[r²SCAN] WNiPd (Pmmn), (001) surface, no spin: work function φ = 5.0 eV